complexation of aqueous [Ti(OH)4(H2O)2] by C7H6O2 to form [Ti(C7H5O2)(OH)3(H2O)2] with loss of H2O, ligand, in any protonation state: benzoate; LC-ωPBE-D3(BJ)/SMD//B3LYP-D4 with no outer waters (remark: not checked against measurements, and ωB97M-V/SMD's mean absolute error on binding constants is 8.1 log units); log K at 25 °C 5.8